Relaxed structures from a DFT study of perovskite SrZrO3 with 1 Sc for Zr and 1 F for O in 8 formula units; lowest arrangement found, stress-free

They can include metastable forms, forms that only their symmetry keeps from distorting, and reference structures, such as a clean host or a free molecule. Many lattices were held, and may come from another functional. Learned potentials proposed many of the starting structures, and made any amorphous part.

A crystal, started in the perovskite structure (1 F, 23 O, 1 Sc, 8 Sr and 7 Zr atoms), loosely relaxed in PBEsol with the lattice free:
40
Lattice="8.1729 -0.0434 0.0022 -0.0434 8.1937 0.0068 0.0022 0.0068 8.1525" pbc="T T T"
Sr 3.983 0.121 0.019
Sr 3.904 4.235 0.004
Sr 8.022 4.269 0.024
O 5.886 5.727 0.006
O 5.807 -0.026 1.724
O 4.074 2.352 1.704
O 1.708 4.082 1.719
O 8.134 6.416 1.734
Zr 2.033 2.035 2.041
Zr 6.121 2.024 2.038
Zr 2.013 6.146 2.036
Zr 6.096 6.119 2.04
O 4.061 5.81 2.346
O 2.371 -0.001 2.379
O -0.008 1.739 2.369
O 6.42 4.071 2.368
O 5.718 1.79 4.079
O 2.256 2.415 4.1
Sr 0.09 3.994 4.053
Sr 4.224 3.998 4.085
O 1.649 5.939 4.08
O 6.31 6.515 4.07
Sr 0.113 8.048 4.081
Sr 4.181 7.977 4.06
F 2.384 -0.001 5.755
O 0.011 1.689 5.806
O 6.416 4.063 5.784
O 4.055 5.848 5.808
Zr 6.125 2.018 6.115
Sc 1.993 6.06 6.129
Zr 6.096 6.124 6.115
Zr 2.006 2.169 6.153
O 5.813 -0.019 6.442
O 4.058 2.317 6.448
O -0.033 6.492 6.397
O 1.686 4.088 6.483
Sr 8.013 0.046 8.134
O 1.826 1.585 8.139
O 6.525 2.26 8.153
O 2.373 6.395 8.154

A crystal, started in the perovskite structure (1 F, 23 O, 1 Sc, 8 Sr and 7 Zr atoms), relaxed in PBEsol with the lattice free:
40
Lattice="8.1723 -0.0018 -0.036 -0.0018 8.1749 0.001 -0.036 0.001 8.1749" pbc="T T T"
O 6.383 5.786 -0.021
O 1.785 6.486 -0.003
Sr 3.908 8.127 0.073
Sr 8.076 8.143 0.143
O 5.879 0.001 1.618
O 4.075 2.404 1.751
O 1.63 4.075 1.809
O 4.081 5.784 1.77
Zr 2.034 2.034 2.032
Zr 6.116 2.044 2.016
Zr 2.032 6.134 2.04
Zr 6.116 6.134 2.022
O 2.438 0.002 2.291
O -0.009 1.684 2.311
O 8.154 6.476 2.275
O 6.359 4.089 2.419
Sr 4.148 4.115 3.9
Sr 0.142 4.132 4.008
O 5.844 1.68 4.06
O 2.306 2.344 4.098
O 2.282 5.814 4.085
O 5.856 6.488 4.057
Sr 7.958 8.157 4.126
Sr 3.982 8.136 4.246
F 1.751 8.168 5.695
O -0.002 2.359 5.854
O 5.702 4.077 5.858
O -0.023 5.799 5.884
Zr 6.106 2.038 6.105
Sc 2.04 6.041 6.147
Zr 6.105 6.135 6.104
Zr 2.049 2.163 6.156
O 6.525 0.005 6.341
O 4.046 1.635 6.366
O 4.06 6.502 6.357
O 2.291 4.075 6.565
Sr 0.047 4.148 8.025
O 1.747 1.64 8.149
O 6.364 2.408 8.144
Sr 4.256 4.124 8.092

A crystal, started in the perovskite structure (1 F, 23 O, 1 Sc, 8 Sr and 7 Zr atoms), relaxed in r2SCAN+rVV10 with the lattice free:
40
Lattice="8.192 -0.0015 -0.0272 -0.0015 8.1961 0.0011 -0.0272 0.0011 8.1944" pbc="T T T"
O 6.395 5.813 -0.014
O 1.793 6.494 -0.002
Sr 3.93 8.149 0.074
Sr 8.099 8.164 0.139
O 5.897 0.001 1.642
O 4.087 2.398 1.757
O 1.652 4.086 1.818
O 4.093 5.81 1.782
Zr 2.042 2.039 2.04
Zr 6.134 2.049 2.028
Zr 2.04 6.151 2.047
Zr 6.133 6.151 2.035
O 2.43 0.002 2.298
O -0.007 1.7 2.319
O 8.177 6.481 2.285
O 6.375 4.1 2.416
Sr 4.159 4.127 3.927
Sr 0.134 4.142 4.023
O 5.86 1.698 4.076
O 2.318 2.334 4.111
O 2.288 5.844 4.098
O 5.877 6.492 4.073
Sr 8.004 8.176 4.145
Sr 3.997 8.157 4.25
F 1.769 8.187 5.733
O 0.005 2.347 5.864
O 5.74 4.088 5.88
O -0.017 5.831 5.899
Zr 6.128 2.043 6.126
Zr 6.126 6.152 6.126
Zr 2.06 2.167 6.172
Sc 2.05 6.06 6.163
O 6.531 0.005 6.361
O 4.062 1.651 6.387
O 4.076 6.508 6.374
O 2.299 4.085 6.564
Sr 4.26 4.137 8.118
Sr 0.053 4.158 8.057
O 1.758 1.655 8.169
O 6.391 2.403 8.169

A crystal, started in the perovskite structure (1 F, 23 O, 1 Sc, 8 Sr and 7 Zr atoms), relaxed in LDA with the lattice free:
40
Lattice="8.1031 -0.0025 -0.0391 -0.0025 8.0987 0.001 -0.0391 0.001 8.1062" pbc="T T T"
O 6.341 5.72 -0.023
O 1.757 6.432 -0.008
Sr 3.863 8.049 0.077
Sr 7.999 8.066 0.15
O 5.823 0.001 1.582
O 4.039 2.397 1.72
O 4.044 5.716 1.741
O 1.597 4.038 1.793
Zr 2.017 2.014 2.012
Zr 6.063 2.025 1.998
Zr 2.013 6.077 2.022
Zr 6.062 6.077 2.005
O 2.435 0.001 2.271
O -0.01 1.655 2.305
O 8.084 6.428 2.265
O 6.308 4.051 2.418
Sr 4.116 4.075 3.856
O 5.778 1.65 4.023
Sr 0.151 4.092 3.97
O 5.791 6.443 4.022
O 2.3 2.324 4.061
O 2.272 5.756 4.053
Sr 7.885 8.08 4.102
Sr 3.932 8.059 4.222
F 1.737 8.089 5.637
O -0.005 2.339 5.786
O 5.639 4.039 5.799
O -0.023 5.742 5.82
Zr 6.051 2.018 6.052
Zr 2.029 2.137 6.102
Sc 2.02 5.989 6.094
Zr 6.051 6.078 6.05
O 6.481 0.004 6.292
O 4.01 1.608 6.323
O 4.019 6.448 6.313
O 2.268 4.04 6.517
Sr 0.054 4.111 7.943
Sr 4.225 4.087 8.01
O 1.715 1.612 8.078
O 6.321 2.401 8.073
